Simulation summary

| formula | case | method | remark | bulk-based ionization potential (IP) of the positive polar face [eV] | ionisation energy I from bulk E_v at the surface with negative bound charge [eV] |
|---|---|---|---|---|---|
| slab model of the orthorhombic Pca21 HfO₂ (101) surface (free-standing, 8 cation layers) | polar axis: c, adsorbate: O as peroxide, atoms added per face per cell: 1, cell area: 36 Å² | one-shot HSE06 on r²SCAN+rVV10 orbitals and geometries | this method missed its lab check; it may have no barrier to the lower form; only metastable; the k-mesh can miss a band edge | 7.64 | 9.80 |